Computed values

With DFT (PBEsol), we obtain for the A-type yttrium oxide (0001) surface (space group No. 164) (11.6 Å film) a surface energy per unit area of 0.87 J/m². In the lab, Y2O3 (cubic, Ia-3) shows a mean surface energy of 1.66 J/m² (surface enthalpy).
Calculations on the B31 nickel monosilicide (100) surface (7.7 Å film) with DFT (PBE) yield a workfunction of 4.63 eV. In the lab, NiSi (Pnma) shows a work function of 4.82 eV.
Calculations on the (101) surface of BaSrCl4 (space group P4/mmm) (4.1 Å film) with r2SCAN meta-GGA yield an electron affinity χ of 1.58 eV.
With DFT (PBE), we obtain for zirconium silicate (space group No. 119) a ΔE_f of -2.86 eV atom⁻¹. As measured, ZrSiO4 (zircon, I41/amd) has a formation enthalpy of -2023.8 kJ/mol (298 K).
Calculations on NbTaSc2Sr4O12 (space group No. 139) with DFT (PBEsol) yield a cell volume per atom of 13.2 A^3/atom.
Calculations on the ordered GaP0.5Sb0.5 (11-20) surface (space group No. 156) (6.1 Å film) with DFT (PBEsol) yield a surface energy per unit area of 0.53 J/m².
With optB88-vdW, we obtain for LaLuRh6B4 (space group P6/mmm) a calculated E_g of 0.00 eV.
With r2SCAN+D3(BJ), we obtain for MoWSSe3 (space group No. 8) a lattice constant a of 26.42 angstrom, a b lattice parameter of 3.268 angstrom, a cell length c of 5.657 angstrom, a theoretical density of 7.629 g/cm^3, a mean nearest-neighbor separation of 2.465 angstrom and a conventional unit-cell parameter β of 101.9 deg.
Calculations on the (11-20) surface of AlIr (space group R-3m) (4.2 Å film) with DFT (PBE) (remark: doubtful: it includes the strain energy of another functional's geometry) yield a surface energy per unit area of 2.11 J/m².
With DFT (PBEsol), we obtain for Co substituting for Ni in Li4NiHg2Sn (space group R3m) (1 in 4) a lattice constant a of 4.453 angstrom, a cell length c of 22.45 angstrom, an avg. dopant–NN distance (8 neighbors) of 2.658 angstrom and a ΔV_atom/V_atom of -0.119 %.
With vdW-DF, we obtain for SnZr2HfO8 (space group No. 111) (remark: doubtful: the cell and its end members may not have kept one structure) a mixing energy relative to HfZr3O8 and HfSn3O8 in the P-42m structure of -3.087 meV atom⁻¹.
With DFT (PBEsol), we obtain for a neutral S-on-Se antisite in a sheet of Ge2SSe (36-atom cell) a thickness d from the bottommost to the topmost atom of 2.561 angstrom, an average outward movement of the atoms coordinating the defect site of -0.033 angstrom and a largest displacement of a host atom of 0.095 angstrom.
With DFT (PBEsol), we obtain for In4Ga2P3Sb2As (space group Cm) a mixing energy relative to In4Ga2P3Sb3 and In4Ga2P3As3 in the Cm structure of 8.668 meV atom⁻¹.
Calculations on the Sn4Ni3 (110) surface (space group No. 12) (7.7 Å film) with DFT (PBE) yield a surface energy per unit area of 1.01 J/m².
With RPBE, we obtain for the ordered Mg0.25Zn0.75S (11-20) surface (space group No. 156) (9.6 Å film) an electron affinity χ of 2.85 eV.
With MACE-MPA-0 (machine-learned potential), we obtain for a neutral As vacancy (site 1 of 6) in GaAl5As6 (space group P3m1) (36-atom cell, from the pure elements) a formation enthalpy of 3.54 eV.
With AM05, we obtain for a neutral missing aluminum atom in ordered Ga1.5Al0.5O3 (space group No. 146) (40-atom cell, from the pure elements) (remark: doubtful: it includes the strain energy of another functional's geometry) a formation enthalpy of 12.18 eV.
Calculations on MgLa6In (space group Cm) with DFT (PBE) yield a mean density of states in a window of roughly ±0.4 eV centred on E_F of 1.356 states/eV per atom.
With DFT-LDA, we obtain for the PbZnSc2 (110) surface (space group No. 123) (7.4 Å film) a mean density of states in a window of roughly ±0.2 eV centred on E_F of 1.008 states/eV per atom.
Calculations on fluorite-type cobalt disilicide (space group No. 225) with DFT (PBEsol) yield a mean density of states in a window of roughly ±0.2 eV centred on E_F of 0.350 states/eV per atom and an average v_F of 7.402 10⁵ m/s.
With SevenNet-0 (machine-learned potential), we obtain for Hf3ZrMoWN6 (space group R3) a Hill shear modulus of 101.0 GPa, a Hill-averaged Young's modulus of 267.4 GPa, a C11 of 354.6 GPa, a C12 of 157.2 GPa, a C13 of 181.7 GPa and a C33 of 600.7 GPa.
Calculations on a neutral Li interstitial in HfO2 (space group P42/nmc) (24-atom cell, O-rich) with DFT (PBE) (remark: doubtful: it includes the strain energy of another functional's geometry) yield a formation enthalpy of 2.65 eV.
Calculations on nitrogen at the sulfur position (site 1 of 3) in Pb2TiS6 (space group No. 164) (4.17% N) with PBE+D3(BJ) yield a lattice constant a of 3.684 angstrom, a cell length c of 16.43 angstrom, an avg. dopant–NN distance (3 neighbors) of 2.279 angstrom and a ΔV_atom/V_atom of -2.292 %.
With WC, we obtain for iodine at the selenium position (site 1 of 3) in a sheet of antimony selenide (16.7% I) a net spin magnetic moment per cell of 0.979 μB and a maximum site-projected spin moment of 0.559 μB.